DFT results

RPBE on r2SCAN+rVV10 geometries predicts that a shorted FeCAP made of (001)-oriented Pca21 ZrO₂ and Mo(110) electrodes (8 cation planes thick, bcc Mo strained to fit the film, abrupt single-domain model, polarization counted from cubic fluorite, with 1/2 O added and 1/2 H added for each outermost cation at its top interface, polarized away from the top interface) (remark: not checked against measurements; includes any change in the interface's reconstruction) has an energy change from the stoichiometric interface (relative to O2 and H2 at 0 K, uncorrected) of -3.64 eV per OH added.